rVV10 predicts that HfNbS4 (space group P-3m1) (+0.8% uniaxial strain along [1-100]) has a density of states within about 0.4 eV of the Fermi level of 0.382 states/eV per atom, an energy relative to the unstrained cell of 0.557 meV/atom and a uniaxial stress, positive in tension of 1.035 GPa.